Simulation summary

When the first transition state in the aqueous oxidation of the Si-As bond of SiH2(OH)-AsH2 (a cluster model of arsenic-doped silicon) by H2SO5 (3 further explicit waters, etchant at 1 mol/L, its parts already together, multistep oxidation; at this point: As-O forms and O-O breaks) is calculated with ωB97M-V/SMD//B3LYP-D4, the Si-As Wiberg bond order (bond to the leaving group) is 0.94, the IAO charge on the central Si atom is 0.98 e and the leaving-arsenic IAO charge is 0.03 e.